At the HSE06 level, Mn on Ge's site in diamond-cubic Ge (Fd-3m) (neutral, 3 unpaired electrons) (remark: from a small supercell, whose images affect the defect strongly) shows an on-site force constant of Mn along the softest direction of 7.2 eV/Å², an on-site IFC of Mn (intermediate axis) of 7.2 eV/Å² and an on-site spring constant k_max of manganese in the direction of greatest stiffness of 9.8 eV/Å².